Simulation summary

Compound, Case, Method, Remark, Rh 3d5/2 core-electron binding energy (CEBE) from EF on a scale anchored to one measured line [eV], Rh 3d5/2 chemical shift referenced to the substrate's own Rh 3d5/2 line [eV]
clean Rh(111) surface, "surface Rh atom (bonded to H and 9 Rh, and to C of the adsorbate; level with the adsorbate-free surface's top heavy atom; one of 2 alike) beside reacted GaEt3 (split into C2H5Ga (on Rh) and 2 × C2H5 (on Rh)), coverage 1.01 per nm²", PBEsol ΔSCF on r2SCAN+rVV10 geometries, "its lab check passed, but had no case like this; other products may be lower", 306.96, -0.26